DFT results

- MgY<sub>3</sub>Ni<sub>8</sub> (Cm), neutral Y vacancy (V<sub>Y</sub>) (next to 12 Ni and 4 Y), cell size N<sub>atoms</sub> = 36: r²SCAN mean outward shift of the defect site's first shell of neighbours -0.048 Å, largest shift of a host atom 0.549 Å